{"formula": "molybdenum(III) bromide (MoBr₃)", "sg": "P6₃/mcm", "case": "600 K", "xc": "r2SCAN+U+rVV10", "frequency below which heat is carried (50%) [cm-1]": 48, "frequency below which heat is carried (90%) [cm-1]": 212}
{"formula": "aluminium thiophosphate (AlPS₄)", "sg": "P4̄2c", "case": "300 K", "xc": "r2SCAN+rVV10", "frequency below which heat is carried (50%) [cm-1]": 191, "frequency below which heat is carried (90%) [cm-1]": 325}
{"formula": "MnPtGeO₆", "sg": "P3̄1c", "case": "600 K", "xc": "r2SCAN+U", "frequency below which heat is carried (50%) [cm-1]": 94, "frequency below which heat is carried (90%) [cm-1]": 265}
{"formula": "HoAsSe", "sg": "Pnma", "case": "600 K", "xc": "r²SCAN", "frequency below which heat is carried (50%) [cm-1]": 76, "frequency below which heat is carried (90%) [cm-1]": 142}
{"formula": "Am₂Ge₂O₇", "sg": "Fd3̄m", "case": "600 K", "xc": "r²SCAN", "frequency below which heat is carried (50%) [cm-1]": 56, "frequency below which heat is carried (90%) [cm-1]": 216}
{"formula": "yttrium manganese sulfide (YMnS₃)", "sg": "Pnma", "case": "300 K", "xc": "r²SCAN", "frequency below which heat is carried (50%) [cm-1]": 51, "frequency below which heat is carried (90%) [cm-1]": 208}
{"formula": "BaNi(PO₄)₂", "sg": "P3̄", "case": "600 K", "xc": "r2SCAN+U", "frequency below which heat is carried (50%) [cm-1]": 73, "frequency below which heat is carried (90%) [cm-1]": 407}
{"formula": "barium niobium oxide (BaNb₈O₁₄)", "sg": "Pbam", "case": "600 K", "xc": "r²SCAN", "frequency below which heat is carried (50%) [cm-1]": 60, "frequency below which heat is carried (90%) [cm-1]": 184}
{"formula": "lithium strontium orthophosphate (LiSrPO₄)", "sg": "P6₁", "case": "600 K", "xc": "r²SCAN", "frequency below which heat is carried (50%) [cm-1]": 45, "frequency below which heat is carried (90%) [cm-1]": 170}
{"formula": "yttrium manganese indium sulfide (Y₃MnInS₇)", "sg": "P6₃", "case": "600 K", "xc": "r²SCAN", "frequency below which heat is carried (50%) [cm-1]": 37, "frequency below which heat is carried (90%) [cm-1]": 110}
{"formula": "Cs₂LiLa(BO₃)₂", "sg": "Pbcm", "case": "300 K", "xc": "r²SCAN", "frequency below which heat is carried (50%) [cm-1]": 38, "frequency below which heat is carried (90%) [cm-1]": 262}
{"formula": "Si(SeO3)2", "sg": "P21/c", "case": "at 600 K", "xc": "r²SCAN", "frequency below which heat is carried (50%) [cm-1]": 68, "frequency below which heat is carried (90%) [cm-1]": 244}
{"formula": "TcO2", "sg": "P21/c", "case": "at 300 K", "xc": "r²SCAN", "frequency below which heat is carried (50%) [cm-1]": 102, "frequency below which heat is carried (90%) [cm-1]": 232}
{"formula": "AgCuCdSnSe₄", "sg": "I4̄", "case": "300 K", "xc": "r2SCAN+rVV10", "frequency below which heat is carried (50%) [cm-1]": 23, "frequency below which heat is carried (90%) [cm-1]": 82}
{"formula": "Sr₂Mg₁₇ intermetallic", "sg": "P6₃/mmc", "case": "300 K", "xc": "r²SCAN", "frequency below which heat is carried (50%) [cm-1]": 48, "frequency below which heat is carried (90%) [cm-1]": 146}
{"formula": "Ti2Pt2GaSb", "sg": "I-42d", "case": "at 600 K", "xc": "r²SCAN", "frequency below which heat is carried (50%) [cm-1]": 48, "frequency below which heat is carried (90%) [cm-1]": 104}
{"formula": "double perovskite CaMnTi₂O₆", "sg": "P4₂mc", "case": "300 K", "xc": "r2SCAN+U", "frequency below which heat is carried (50%) [cm-1]": 76, "frequency below which heat is carried (90%) [cm-1]": 273}
{"formula": "barium strontium indium oxide (BaSr₂In₆O₁₂)", "sg": "P6̄", "case": "300 K", "xc": "r²SCAN", "frequency below which heat is carried (50%) [cm-1]": 56, "frequency below which heat is carried (90%) [cm-1]": 166}
{"formula": "Mg2TiO4", "sg": "P4122", "case": "at 300 K", "xc": "r²SCAN", "frequency below which heat is carried (50%) [cm-1]": 79, "frequency below which heat is carried (90%) [cm-1]": 147}
{"formula": "gallium telluride (Ga₇Te₁₀)", "sg": "R32", "case": "600 K", "xc": "r2SCAN+rVV10", "frequency below which heat is carried (50%) [cm-1]": 15, "frequency below which heat is carried (90%) [cm-1]": 51}
{"formula": "bismuth copper oxide (BiCuO₂)", "sg": "P2₁/m", "case": "600 K", "xc": "r2SCAN+rVV10", "frequency below which heat is carried (50%) [cm-1]": 37, "frequency below which heat is carried (90%) [cm-1]": 140}
{"formula": "calcium hafnium tin nitride (Ca₂HfSnN₄)", "sg": "P2/m", "case": "600 K", "xc": "r²SCAN", "frequency below which heat is carried (50%) [cm-1]": 89, "frequency below which heat is carried (90%) [cm-1]": 291}
{"formula": "KLa2NbO6", "sg": "C2/m", "case": "at 600 K", "xc": "r²SCAN", "frequency below which heat is carried (50%) [cm-1]": 53, "frequency below which heat is carried (90%) [cm-1]": 221}
{"formula": "barium zirconium tin oxide (Ba₃ZrSn₂O₉)", "sg": "P3̄m1", "case": "300 K", "xc": "r²SCAN", "frequency below which heat is carried (50%) [cm-1]": 77, "frequency below which heat is carried (90%) [cm-1]": 255}
{"formula": "Zr3Pt4Sb4", "sg": "I-42m", "case": "at 300 K", "xc": "r²SCAN", "frequency below which heat is carried (50%) [cm-1]": 42, "frequency below which heat is carried (90%) [cm-1]": 91}
{"formula": "VS", "sg": "Cmcm", "case": "at 300 K", "xc": "r²SCAN", "frequency below which heat is carried (50%) [cm-1]": 95, "frequency below which heat is carried (90%) [cm-1]": 191}
{"formula": "potassium copper thorium sulfide (K₂Cu₂ThS₄)", "sg": "C2/m", "case": "300 K", "xc": "r²SCAN", "frequency below which heat is carried (50%) [cm-1]": 42, "frequency below which heat is carried (90%) [cm-1]": 83}
{"formula": "B20 ruthenium monosilicide", "case": "300 K", "xc": "r²SCAN", "frequency below which heat is carried (50%) [cm-1]": 78, "frequency below which heat is carried (90%) [cm-1]": 204}
{"formula": "delafossite SmCuO₂", "case": "300 K", "xc": "r²SCAN", "frequency below which heat is carried (50%) [cm-1]": 42, "frequency below which heat is carried (90%) [cm-1]": 135}
{"formula": "barium cobalt vanadium oxide (BaCoV₂O₈)", "sg": "P3̄", "case": "300 K", "xc": "r2SCAN+U", "frequency below which heat is carried (50%) [cm-1]": 57, "frequency below which heat is carried (90%) [cm-1]": 361}
{"formula": "CoMn(PO4)2", "sg": "P21/m", "case": "at 300 K", "xc": "r2SCAN+U", "frequency below which heat is carried (50%) [cm-1]": 67, "frequency below which heat is carried (90%) [cm-1]": 163}
{"formula": "indium(II) selenide (InSe)", "sg": "Pnnm", "case": "300 K", "xc": "r2SCAN+rVV10", "frequency below which heat is carried (50%) [cm-1]": 32, "frequency below which heat is carried (90%) [cm-1]": 77}